Computed values

A (11-20)-oriented surface of rhombohedral BiSb (No. 160) (d_slab = 11.1 Å) was studied in PBE (remark: doubtful: it includes the strain energy of another functional's geometry), where its surface energy equals 0.39 J/m2.